Compound; Case; Method; Remark; Result
decomposition of adsorbed CH2N(CH2)CH2C(CH2)O to adsorbed CH2C(CH2)O and adsorbed CH2NCH2 on the Cu(111) surface; -; r2SCAN+rVV10//rev-vdW-DF2; not checked against measurements; reaction energy for separately adsorbed reactants and products -0.34 eV
BHBr(a) → BH(a) + Br(a) on the Mo(321) facet; -; r2SCAN+rVV10//rev-vdW-DF2; not checked against measurements; reaction energy for separately adsorbed reactants and products -1.88 eV
reaction CH3NH2* → CH2NH2* + H* on Si-terminated ZrSi2(021) (axes c < a < b); -; RPBE//rev-vdW-DF2; not checked against measurements; reaction energy for separately adsorbed reactants and products -0.46 eV
reaction Rh(EtCp)(chd)* → Rh(EtCp)* + chd* on Rh(211); chd: 1,3-cyclohexadiene; optB88-vdW//rev-vdW-DF2; this method puts whole depositions too far uphill; reaction energy for separately adsorbed reactants and products -1.83 eV
CH2CCH(a) → CHCCH(a) + H(a) on the Ru(10-11) facet; -; optB88-vdW//rev-vdW-DF2; not checked against measurements; reaction energy for separately adsorbed reactants and products -0.32 eV
a-Si3N4 with 4.3 NH2/nm² and 4.3 NH/nm²; "reaction [C2F3O2]* + HfCp(NMe2)3 → NMe2* + [C2F3O2]Hf(C5H5)(NMe2)2 (HfCp(NMe2)3 = (cyclopentadienyl)tris(dimethylamido)hafnium) at a full inhibitor layer of CF3COOH (bound by CF3COOH + NH2* → C2O2F3* + NH3; 3.4 per nm²), less one molecule per cell,, 1.16 nm² of surface per supercell"; optB88-vdW//r2SCAN+rVV10; "not checked against measurements; its edge-sharing tetrahedra may be unusually reactive; one patch of a glass that a learned potential made; the slab has a lower form"; "ΔE_rxn (separated reactants → adsorbed products) -1.68 eV; ΔE, separated reactants → separated products -0.62 eV"
amorphous Al2O3 surface with an OH density of 7.2 nm⁻²; "reaction O-H* + Mo(PhEt)2 → O-Mo(PhEt)(PhEt·H)* (Mo(PhEt)2 = bis(ethylbenzene)molybdenum) at a full inhibitor layer of acetylacetone (enol) (bound by Hacac + OH* → C5H7O2* + H2O; 3.6 per nm²), 1.11 nm² of surface per supercell"; rev-vdW-DF2//r2SCAN+rVV10; "not checked against measurements; one patch of a glass that a learned potential made; the slab has a lower form"; ΔE_rxn (separated reactants → adsorbed products) 2.59 eV
CH2NH* dissociation to CH2N* + H* on the IrAl(110) surface exposing both Al and Ir; -; RPBE//rev-vdW-DF2; not checked against measurements; reaction energy for separately adsorbed reactants and products -0.25 eV
scission of surface-bound Ti(NH3)Br3 into surface-bound TiBr3 and NH3 on the N/Ti termination of TiN(100); -; r2SCAN+rVV10//rev-vdW-DF2; this method puts whole depositions too far uphill; reaction energy for separately adsorbed reactants and products 0.31 eV
fragmentation of surface-bound W((CH3)3CN)2 into the adsorbates W((CH3)3CN) and (CH3)3CN on the tungsten (110) face; -; r2SCAN+rVV10//rev-vdW-DF2; "this method puts whole depositions too far uphill; a bond is so stretched that an adsorbate may be little more than its pieces; a ligand is bound by another atom than usual"; reaction energy for separately adsorbed reactants and products -0.83 eV
methylated amorphous SiO2 with 2.8 × 10¹⁴ Si-CH3/cm² and 1.4 × 10¹⁴ OH/cm² (SiOCH model); "reaction [C2H3O2]* + Ru(acac)3 → acac* + [C2H3O2]Ru(acac)2 (Ru(acac)3 = tris(acetylacetonato)ruthenium) at a full inhibitor layer of acetic acid (bound by AcOH + OH* → C2H3O2* + H2O; 0.7 per nm²), 1.45 nm² of surface per supercell"; rev-vdW-DF2//r2SCAN+rVV10; "not checked against measurements; one patch of a glass that a learned potential made; the slab may have a lower form"; ΔE, separated reactants → separated products 0.58 eV
CH3CH2CH2CH2(a) → CH3CH2CHCH2(a) + H(a) on the Ir(211) facet; -; RPBE//rev-vdW-DF2; not checked against measurements; reaction energy for separately adsorbed reactants and products -0.59 eV
Zr2Al2O7 glass; reaction Zr-O + HF → Zr-F + H-O of one molecule with one Zr-O bond, at one typical 2.28 Å bond of the attacked ZrO8 unit, leaving-group O attached to 2 Al and 2 Zr, its other bonds at 99°, 102° and 135° to this one; PBE0-D3(BJ) on r2SCAN+rVV10 geometries; "the same calculation in r2SCAN+rVV10 missed its lab check on reaction energies; a learned potential made the glass; other bonds change too; the search is unsure in glasses with a metal; the molecule falls apart with no barrier; the attacked bond doesn't fully break"; E(product) − E(empty glass) − E(free molecule) 0.46 eV
breakup of surface-bound SiF4 into surface-bound SiF3 and F fragments on (021)-oriented, Si-terminated C49 TiSi2 (crystal axes chosen so that a < c < b); -; rev-vdW-DF2; not checked against measurements; reaction energy for separately adsorbed reactants and products -0.45 eV
amorphous HfO2 surface with an OH density of 6.7 nm⁻²; "reaction C3H7Cl2Si* + H* → C3H8 + Cl2Si* at a full inhibitor layer of trichloro(propyl)silane (bound by Si(nPr)Cl3 + H* → SiC3H7Cl2* + HCl; 2.5 per nm²), 1.19 nm² of surface per supercell"; r2SCAN+rVV10; "this method missed its lab check on layers' densities and losses; one patch of a glass that a learned potential made"; "ΔEr (products adsorbed on the surface) 0.14 eV; reaction energy to the separated products 0.56 eV; gaseous product desorption energy 0.41 eV"
SiCl3CH3* → CH3* + SiCl3* on the Si-terminated (10-11) surface of hexagonal MoSi2; -; optB88-vdW//rev-vdW-DF2; not checked against measurements; reaction energy for separately adsorbed reactants and products -0.19 eV